{"compound": "GaAlN2", "space_group": "Cm", "system": "point defect P_N (site 2 of 6), substituted fraction x = 1/12", "method": "r2SCAN+D3(BJ)", "remark": "doubtful: it includes the strain energy of another functional's geometry", "substitution energy [eV]": 3.39}
{"compound": "VW2NbS8", "space_group": "Pmm2", "system": "point defect Cl_S (site 3 of 4), substituted fraction x = 1/16", "method": "MACE-MPA-0 (machine-learned potential)", "remark": "doubtful: it includes the strain energy of another functional's geometry", "substitution energy [eV]": 0.89}
{"compound": "C15 ZrMo2", "space_group": "Fd-3m", "system": "Mn substituting for Mo, 1 in 16", "method": "AM05", "remark": "doubtful: it includes the strain energy of another functional's geometry", "substitution energy [eV]": 0.08}
{"compound": "W3MoSi8", "space_group": "P2/m", "system": "point defect Al_Si (site 4 of 4), substituted fraction x = 1/16", "method": "r2SCAN+rVV10", "remark": "doubtful: it includes the strain energy of another functional's geometry", "substitution energy [eV]": 0.14}